Simulation summary

BLYP+D3 gives AlInO₃ [R3c] (remark: doubtful) a hole conductivity effective mass (directional harmonic mean) of 2.844 m_0.
DFT (LDA) gives NbTaLi₈K₂O₁₀ [P1] ((010) plane strained biaxially by +1.6%, remaining dimensions unchanged) a calculated VBM–CBM gap of 4.13 eV.
DFT (LDA) predicts that AlIn₂P₂As [P3̄m1] has a volume per atom of 19.2 Å³/atom.
DFT (r2SCAN) gives Ge2Sb2Se5 [Cm] an average Se-site bond length (first coordination sphere) of 2.889 angstrom.
GW (G₀W₀@PBEsol) predicts that In₃AlPAs₃ [Pm] (at 6 GPa) has a calculated lowest direct band-gap energy E_dir of 1.161 eV.
PBE+D3(BJ) predicts that Ga₃InSe₃S [P3m1] has a volume per atom of 24.8 Å³/atom.
PET-OMat-S (machine-learned potential) predicts that CoRuMoTa [Pmmm] has a Hill shear modulus of 71.46 GPa, an E_VRH of 195.0 GPa, a ν (Hill average) of 0.365, a polycrystalline P-wave velocity of 5.177 km s⁻¹, a transverse wave speed cT in a polycrystalline solid of 2.390 km s⁻¹ and a θD^el of 328.7 K.
DFT-PBE predicts that V₂HgP₄O₁₄ [P1̄] has a largest local magnetic moment (spin contribution) of 1.401 μ_B.